1. HfSTe [P3m1], 2D sheet, 3 layers: rev-vdW-DF2 cleavage energy 0.40 J/m²
2. Y2TaNbO8 [C2]: HSE06@PBE computed widest gap near the Fermi level 5.641 eV, computed gap between filled and empty levels 5.641 eV
3. RbGaF4 (1 0 0) surface [I-4m2], 3.7 Å film: LDA electron affinity 3.54 eV
4. BiSbTe3 [C2/m], 2D sheet, 1 layer: r2SCAN+rVV10 electron affinity 4.20 eV
5. β-indium(II) selenide, 2D sheet, 1 layer: PET-MAD-S 1.6+D3(BJ) (machine-learned potential) formation energy -0.61 eV per atom
6. MoIrCuAl6 [Cm], Au substituting for Cu, 1 in 4: PBE density of states within about 0.4 eV of the Fermi level 0.442 states/eV per atom
7. ordered PbHf0.5Zr0.5S3 [Pmc2_1]: LDA hole mass (harmonic mean over directions) 0.572 m_e, energy of mixing from PbZrS3 and PbHfS3 in the Pnma structure 0.147 meV/atom
8. Ga2SeS [P3m1], sheet, 2 layers: HSE06@PBE computed smallest direct gap 2.655 eV